{"compound": "Ti4CrMoPt2", "space_group": "P4/mmm, No. 123", "system": "on the lattice of Ti4CrMoCo2", "method": "PBEsol", "density of states N(E) averaged over approximately E_F ± 0.2 eV [states/eV per atom]": 0.617, "G_VRH [GPa]": 84.55, "Hill Young's modulus E_H [GPa]": 230.7, "elastic modulus C11 [GPa]": 405.7, "elastic modulus C12 [GPa]": 225.2, "elastic modulus C13 [GPa]": 212.6}
{"compound": "Hf2Ti4PdSb", "space_group": "Pm, No. 6", "method": "HSE06", "density of states N(E) averaged over approximately E_F ± 0.2 eV [states/eV per atom]": 0.643}